Calculated properties

Task: estimate the r²SCAN+rVV10 result for barium titanium sulfide (BaTiS3) [No. 186].
Answer: magnetic moment per atom 0.00 μB/atom

Q: What does r²SCAN+rVV10 give for Ag2AuSbTe3 [Cc]?
A: The volume per atom is 28.7 Å³/atom.

Task: estimate the optB86b-vdW result for AgCNO [No. 63].
Answer: magnetic moment per atom 0.00 μB/atom

Task: estimate the r2SCAN result for Ti2PbCBi2 [No. 194].
Answer: calculated density 9.46 g/cm3, signed distance to the hull of all other phases (positive above) 49 meV atom⁻¹, atomisation energy per atom 4.47 eV/atom and density of states at the Fermi level 0.61 per eV per atom